First-principles data

formula	symmetry	case	functional	remark	equilibrium activation energy of diffusion by C vacancies, from its most stable site (Hf-rich) [eV]	equilibrium activation energy of diffusion by C vacancies, from its most stable site (C-rich) [eV]
HfC	Fm-3m	Os impurity, rich limits from the elemental reference phases or the onset of spontaneous vacancy formation, neglecting secondary compound phases	r2SCAN	this method missed its lab check	5.10	9.44